DFT results

Q: What does DFT-r2SCAN give for a Zn atom (neighbours O at 1.94, 1.96 and 2.07 Å; H at 1.62 Å; nearest metal Zn at 2.67 Å; 1.62 Å from the defect) at interstitial H (charge -1; as H on metal; nearest metals Zn at 1.6 Å, Zn at 1.7 Å, Ga at 2.7 Å, In at 2.9 Å and In at 3.3 Å) in non-crystalline InGaZnO4 formed by cooling at 3 kelvin per picosecond (remark: such values missed their lab check; a learned potential made the glass; usually not the lowest form at this charge)?
A: The quadrupole coupling C_Q of ⁶⁷Zn is 26.6 MHz and the field-gradient asymmetry η is 0.82.